HSE06 on r2SCAN geometries predicts that an O atom (bonded to 2 Ga; 3.73 Å from the defect) at interstitial H (charge +1; as a hydroxyl; nearest metals Ga at 2.3 Å, Zn at 2.4 Å, Zn at 2.8 Å, Ga at 3.0 Å and Ga at 3.3 Å) in amorphous Ga-Zn oxide (Ga:Zn = 5:1) (remark: such values missed their lab check; a learned potential made the glass) has a ¹⁷O QCC (C_Q) of 4.60 MHz.